Computed values

According to r2SCAN+SOC, a neutral vacant Sr site (next to 4 Ga and 3 Zn) in Sr₄Zn₃Ga (#25) (relative to the pure elements, supercell of 32 atoms) (remark: doubtful: it includes the strain energy of another functional's geometry) has an E_form of 1.87 eV.
According to HSE, Pb₃Sn₂Se₅ (100) (#71) (film 8.5 angstroms in thickness) has an average nearest-neighbor distance of 2.785 Å, a geometric slab thickness excluding atomic radii of 6.690 Å and a shortest interatomic distance of 2.723 Å.
According to GGA-PBEsol, Pb substituting for Sb in a sheet of SbSeO (1 in 10) has a substitutional energy of 0.02 eV.
According to r2SCAN+SOC, the (100) surface of La4RuIr (Cmmm) (9.4 Å film) has a N(E) within ~0.2 eV of EF of 0.752 states/eV per atom.